DFT results

When ordered LiMg0.5Cd0.5F3 (space group No. 123) is calculated with r2SCAN+D3(BJ), the density is 3.098 g/cm³, the mean distance to the nearest neighbour is 2.131 Å, the lattice constant a is 4.147 Å, the lattice constant c is 8.249 Å and the mean distance from the Cd site to its 4 nearest neighbours is 2.073 Å. When NbCo3Al2 intermetallic (space group No. 123) is calculated with HISS, the calculated band gap is 0.00 eV. When AuNiCo6In4 intermetallic (space group No. 156) is calculated with DFT-r2SCAN, the volume is 14.8 Å³/atom. We ran PET-OMat-S (machine-learned potential) on Ta5Cr4Co intermetallic (space group No. 123) and found that its bulk modulus is 212 GPa. When delta-AuSn (space group No. 194) (+2% (0001) biaxial strain) is calculated with DFT-HSE06, the density of states within about 0.2 eV of the Fermi level is 0.292 states/eV per atom, the mean Fermi velocity is 13.15 10⁵ m/s, the energy relative to the unstrained cell is 8.718 meV/atom and the mean in-plane stress, positive in tension is 2.978 GPa. When the rubidium scandium hafnium oxide RbScHf2O6 (space group No. 123) is calculated with DFT-HSE06, the calculated band gap is 2.98 eV. When La3Ni2N6 (space group I4/mmm) (at 3 GPa) is calculated with SevenNet-l3i5 (machine-learned potential), the volume is 13.1 Å³/atom. When Y2S2Te (space group No. 164) is calculated with DFT (LDA), the formation energy is -2.00 eV/atom. In experiments on unstrained W (phase not stated), the band gap is 0 eV (a metal, no gap). We ran MN12-SX on W (space group No. 227) (+0.75% (001) biaxial strain) and found that its calculated band gap is 0.00 eV. We ran mBEEF on the rubidium mercury phosphide RbHg4P3 (space group No. 166) and found that its density of states within about 0.2 eV of the Fermi level is 0.130 states/eV per atom. When TiVIr6 intermetallic (space group No. 187) is calculated with PBEsol+DMFT, the calculated band gap is 0.00 eV. We ran PBEsol+SOC on FePt2Ag intermetallic (space group No. 123) (in the FePt2Zn lattice) and found that its density of states within about 0.2 eV of the Fermi level is 0.698 states/eV per atom, its largest spin moment on one atom is 2.821 μB and its largest orbital moment on one atom, in size is 0.047 μB.